With HSE06, we obtain for Fe substituting for Co (site 3 of 3) in IrCo7Si8 (R3) (1 in 14) a density of states within about 0.4 eV of the Fermi level of 0.254 states/eV per atom.